Simulation summary

## clean TiN(100) versus amorphous SiO$_{2}$ with a surface OH density of 4.1 per nm², initial uptake of ZrCl4 after the inhibitor (dimethylamino)trimethylsilane (100 Pa; a layer with a one-molecule gap in each cell wherever it stays), precursor partial pressure 10 Pa
transition-state theory on rev-vdW-DF2//r2SCAN+rVV10 (no better than guessing on published processes) results
remark: this method missed its lab check on sticking probabilities; first steps on ideal surfaces, not a film's selectivity; one patch of a glass that a learned potential made; the slab has a lower form; this approach missed its lab check on selectivity; uptake on SiO2 may be too high; uptake on TiN(100) may be too high
lg of the uptake rate on TiN(100) relative to that on SiO$_{2}$, at 150 °C: 2.7
lg of the uptake rate on TiN(100) relative to that on SiO$_{2}$, at 250 °C: 3.0